Simulation summary

Calculations on a Si dangling bond (backed by two O and one Si) with As in place of the Si near the interface of SiO2 on Si(001) (model 2) (0.9 angstroms inside the SiO2 (amorphous) from interface 1) with HSE06 (remark: one site in one model; shallow levels aren't counted) yield a stable charge state throughout the Si band gap of 0.00 e.